{"formula": "CpH adsorbed on Si-terminated NbSi2(10-12)", "xc": "r2SCAN+rVV10//rev-vdW-DF2", "remark": "the same calculation in rev-vdW-DF2 missed its lab check on binding energies", "harmonic ΔG_ads at 200 °C, 10 Pa [eV]": -0.20, "harmonic ΔG_ads at 300 °C, 10 Pa [eV]": 0.09, "harmonic ΔG_ads at 400 °C, 10 Pa [eV]": 0.37}
{"formula": "CH₄ adsorbed on the Si-terminated Mo₅Si₃(110) surface", "xc": "r2SCAN+rVV10//rev-vdW-DF2", "remark": "the same calculation in rev-vdW-DF2 missed its lab check on binding energies", "harmonic ΔG_ads at 200 °C, 10 Pa [eV]": 0.63, "harmonic ΔG_ads at 300 °C, 10 Pa [eV]": 0.78, "harmonic ΔG_ads at 400 °C, 10 Pa [eV]": 0.93}